PBEsol + Boltzmann transport with a constant mean free path gives the La-Rh-In compound LaRhIn5 in P4/mmm, #123 (after r2SCAN structural relaxation) (remark: the same calculation in r2SCAN missed its lab check) a 1/(e·abs(mean R_H)) at 295 K of 7.33 ×10²² cm⁻³ and a Hall mobility per nm of mean free path at 295 K of 0.490 cm²/Vs.
r²SCAN + Boltzmann transport with a constant mean free path gives LaNiC2 (lanthanum nickel carbide) in Amm2, #38 (r2SCAN-relaxed structure, a < b < c) (remark: this method missed its lab check; so anisotropic that a polycrystal's value can lie far from the mean) a 1/(e·abs(mean R_H)) at 295 K of 11.6 ×10²² cm⁻³ and a Hall mobility per nm of mean free path at 295 K of 0.323 cm²/Vs.